Calculations on the (11-20) GaZnAu6Ba2 surface (R-3m) (10.3 Å film) with HSE06 hybrid DFT yield a calculated band gap of 0.00 eV. Calculations on a film, in (11-20) orientation, of CuYP (about 8 Å thick (on the ordered crystal's own axes)) with DFT (PBEsol) yield a density of states within about 0.2 eV of the Fermi level of 0.729 states/eV per atom.